We ran optB88-vdW//r2SCAN+rVV10 on tetrakis(ethylmethylamido)hafnium adsorbed on a full inhibitor layer of pyridine (bound by pyridine → pyridine*; 2.5 per nm²) on clean Ru(0001) surface (lateral cell area: 1.57 nm²) (remark: not checked against measurements; the inhibitors move aside, over an unknown barrier) and found that its molecular adsorption energy (negative if bound) is -0.74 eV.
When tetrakis(dimethylamido)hafnium adsorbed on a full inhibitor layer of butanoic acid (bound by nPrCOOH + NH2* → C4H7O2* + NH3; 4.3 per nm²) on amorphous Si3N4 with 4.3 NH2 and 4.3 NH per 100 Å² of surface (lateral cell area: 1.16 nm²) is calculated with HSE06-D3(BJ)//r2SCAN+rVV10 (remark: not checked against measurements; one patch of a glass that a learned potential made; the slab has a lower form), the molecular adsorption energy (negative if bound) is -0.78 eV.
When tetrakis(dimethylamido)hafnium adsorbed on a full inhibitor layer of bis(dimethylamino)dimethylsilane (bound by SiMe2(NMe2)2 + H* → SiC4H12N* + C2H7N; 2.1 per nm²) on amorphous SiO2 with 4.1 OH per nm² (1.45 nm² cell) is calculated with HSE06-D3(BJ)//r2SCAN+rVV10 (remark: not checked against measurements; one patch of a glass that a learned potential made; the slab has a lower form), the molecular adsorption energy (negative if bound) is -0.76 eV.
When H2O adsorbed on a full inhibitor layer of pyridine (bound by pyridine → C5H4N* + ½ H2; 4.7 per nm²) on clean W(110) surface (lateral cell area: 1.48 nm²) is calculated with RPBE//r2SCAN+rVV10 (remark: r2SCAN+rVV10 missed its lab check on layers' densities and losses), the molecular adsorption energy (negative if bound) is 0.59 eV.
When SiH3(NSi2H6) adsorbed on clean Cu(111) surface (lateral cell area: 0.88 nm²) is calculated with RPBE//r2SCAN+rVV10 (remark: not checked against measurements), the molecular adsorption energy (negative if bound) is 1.04 eV.
When tetrakis(dimethylamido)hafnium adsorbed on a full inhibitor layer of ethanethiol (bound by EtSH + OH* → C2H5S* + H2O; 3.3 per nm²), less one molecule per cell, on a-HfO2 slab with 6.7 surface OH per nm² (lateral cell area: 1.19 nm²) is calculated with r2SCAN+rVV10 (remark: not checked against measurements; one patch of a glass that a learned potential made), the molecular adsorption energy (negative if bound) is -1.25 eV.
We ran rev-vdW-DF2//r2SCAN+rVV10 on MoOCl4 adsorbed on a-WO3 with 4.1 OH/nm² (W native oxide model) (lateral cell area: 1.46 nm²) (remark: not checked against measurements; one patch of a glass that a learned potential made) and found that its molecular adsorption energy (negative if bound) is -0.79 eV.
We ran HSE06-D3(BJ)//r2SCAN+rVV10 on MoCl5 adsorbed on a full inhibitor layer of methanesulfonic acid (bound by MeSO3H + OH* → CH3SO3* + H2O; 3.6 per nm²) on a-Al2O3 slab with 7.2 surface OH per nm² (lateral cell area: 1.11 nm²) (remark: not checked against measurements; one patch of a glass that a learned potential made; the slab has a lower form) and found that its molecular adsorption energy (negative if bound) is -1.23 eV.
We ran rev-vdW-DF2//r2SCAN+rVV10 on Mo(CO)6 adsorbed on a full inhibitor layer of pyridine (bound by pyridine → C5H4N* + ½ H2; 4.6 per nm²), less one molecule per cell, on clean Mo(110) surface (lateral cell area: 1.54 nm²) (remark: not checked against measurements; it binds more strongly between the inhibitors) and found that its molecular adsorption energy (negative if bound) is -0.35 eV.
We ran optB88-vdW//r2SCAN+rVV10 on HfCl4 adsorbed on a full inhibitor layer of ethanol (bound by EtOH → C2H5O* + ½ H2; 6.7 per nm²) on clean TiN(100) surface (lateral cell area: 1.78 nm²) (remark: not checked against measurements) and found that its molecular adsorption energy (negative if bound) is -0.48 eV.
We ran r2SCAN+rVV10 on HfCl4 adsorbed on amorphous Si2N2O with 1.7 NH2, 3.4 OH and 3.4 NH per nm² (1.18 nm² cell) (remark: not checked against measurements; includes a surface proton's move; one patch of a glass that a learned potential made; the slab has a lower form) and found that its molecular adsorption energy (negative if bound) is -1.88 eV.